Calculated properties

At the DFT (PBE) level, PdFeZn2 (P4/mmm) shows a computed Eg of 0.00 eV.
At the HSE06 hybrid DFT level, HgBr (I4/mmm) (on the lattice of HgI) shows a computed Eg of 3.40 eV.
At the DFT (PBEsol) level, Nb5Si3 (P63/mcm) (at 8 GPa) shows a computed Eg of 0.00 eV. Experimentally, Nb5Si3 (I4/mcm) at ambient pressure has a band gap of 0 eV (metallic, no gap).
At the HSE06@PBE level, cubic RbSrLaTeO₆ (No. 216) ((111) biaxial strain, ε = -0.8%) (remark: doubtful: the cells may differ in a second way, such as a distortion that only some of them made, so their differences needn't come from the stated change) shows a computed Eg of 4.75 eV.
At the DFT (PBEsol) level, monoclinic HfO2 (P21/c) (at 3 GPa) shows a computed Eg of 4.03 eV. As measured, HfO2 (monoclinic, P21/c) at ambient pressure has a band gap of 5.7 eV.
According to HSE06 hybrid DFT, tetragonal Pb₂TiZrO₆ (No. 123) has a computed Eg of 3.34 eV.
According to HSE06 hybrid DFT, beta-ZrNI has a computed Eg of 1.50 eV.
At the DFT-LDA level, RuCuAl4 (P4/mmm) shows a computed Eg of 0.00 eV.
At the PBE+D3(BJ) level, Ga3AlP4 (Pmm2) shows a computed Eg of 1.65 eV.
At the HSE06@PBE level, a two-dimensional (2D) nanosheet of SnPtSe₄ (biaxial strain ε∥ = +0.5%) shows a computed Eg of 1.53 eV.
At the r2SCAN+rVV10 level, tetragonal InAuO (No. 123) (remark: doubtful: it relaxed to a cell whose proportions differ from the given one's by over 8%) shows a computed Eg of 0.00 eV.
At the PBE+D3(BJ) level, orthorhombic tridymite (SiO2) (C2221) (-1.2% biaxial strain in the (001) plane) shows a computed Eg of 5.72 eV. When unstrained SiO2 (amorphous, fused silica) is measured, the band gap is 8.9 eV.
At the HSE06 hybrid DFT level, trigonal Sn₂S₂SeTe (No. 156) (lattice fixed to that of Mo₂S₂SeTe) shows a computed Eg of 0.00 eV.
According to HSE06@PBE, monoclinic Si₃Ge₃N₈ (No. 6) (+4.5% [100]/[010] shear strain) has a computed Eg of 4.54 eV.
At the rSCAN level, tetragonal Li₃Al (No. 139) shows a computed Eg of 0.00 eV.
At the B3LYP level, monoclinic ZrPdS₄ (No. 10) (biaxially strained by +2.4% in the (100) plane, cell otherwise fixed) shows a computed Eg of 1.03 eV.